{"formula": "WMoO6", "sg": "P4mm", "case": "-2% biaxial strain in the (001) plane", "xc": "DFT-PBEsol", "volume [Å3/atom]": 13.7}
{"formula": "Ge3Si", "sg": "P-4m2", "xc": "DFT-PBE", "volume [Å3/atom]": 22.8}